DFT results

| formula | space group | case | method | remark | result |
|---|---|---|---|---|---|
| ordered AlP0.25As0.75 | Cm, No. 8 | - | r2SCAN | - | lowest optical phonon at the zone centre (negative if imaginary) 80.96 cm⁻¹ |
| Te-I | - | - | MS2 | - | lowest optical phonon at the zone centre (negative if imaginary) 86.99 cm⁻¹ |
| Cu3In4 | I4/mmm | - | PET-OMat-S (machine-learned potential) | - | lowest optical phonon at the zone centre (negative if imaginary) -25.22 cm⁻¹ |
| RuSb4 | P21/c | - | PBE | - | lowest optical phonon at the zone centre (negative if imaginary) 54.74 cm⁻¹ |
| Hf3Zr2Si4N | R3m, No. 160 | - | SevenNet-l3i5 (machine-learned potential) | doubtful: it relaxed to a cell whose proportions differ from the given one's by over 8% | lowest optical phonon at the zone centre (negative if imaginary) 56.22 cm⁻¹ |
| K2CaH2Br2 | P4/mmm, No. 123 | - | SevenNet-0+D3(BJ) (machine-learned potential) | - | lowest optical phonon at the zone centre (negative if imaginary) 36.44 cm⁻¹ |
| AgAl | P-6m2, No. 187 | +0.8% uniaxial strain parallel to [0001] | PBE | - | lowest optical phonon at the zone centre (negative if imaginary) 122.1 cm⁻¹ |
| B3Al2P5 | C2, No. 5 | - | PBE | - | lowest optical phonon at the zone centre (negative if imaginary) 205.3 cm⁻¹; mean electronic relative permittivity 10.04; long-wavelength refractive index (mean over directions) 3.168 |
| Al3C2F | P-4m2, No. 115 | - | PET-OMat-S (machine-learned potential) | - | lowest optical phonon at the zone centre (negative if imaginary) -134.4 cm⁻¹ |
| ordered Sn0.5Si0.5C | P63mc, No. 186 | - | r2SCAN | - | lowest optical phonon at the zone centre (negative if imaginary) 86.94 cm⁻¹ |
| KMgBiH6 | P3m1, No. 156 | - | MACE-MPA-0 (machine-learned potential) | - | lowest optical phonon at the zone centre (negative if imaginary) -313.2 cm⁻¹ |
| ordered PbBr0.5I1.5 | P3m1, No. 156 | - | PBE+D3(BJ) | - | lowest optical phonon at the zone centre (negative if imaginary) 16.54 cm⁻¹; mean electronic relative permittivity 5.828; long-wavelength refractive index (mean over directions) 2.414 |
| ferroelectric LiTaO3 | R3c | -1.2% biaxial strain in the (0001) plane | SevenNet-l3i5+D3(BJ) (machine-learned potential) | - | lowest optical phonon at the zone centre (negative if imaginary) 137.2 cm⁻¹ |
| ScSbO4 | P-4m2 | - | MACE-MPA-0 (machine-learned potential) | - | lowest optical phonon at the zone centre (negative if imaginary) -121.2 cm⁻¹ |
| Ir2Cu | I4/mcm, No. 140 | - | PBEsol | - | lowest optical phonon at the zone centre (negative if imaginary) 56.77 cm⁻¹ |
| PtTe2 | P-3m1 | - | optB88-vdW | - | lowest optical phonon at the zone centre (negative if imaginary) 105.3 cm⁻¹ |